First-principles data

Compound  Method  Minimum adsorbate–surface Si–Ir distance [Å]  F–Si bond distance in the adsorbate [Å]
SiF3 adsorbed on Ir(111)  rev-vdW-DF2  2.33  1.60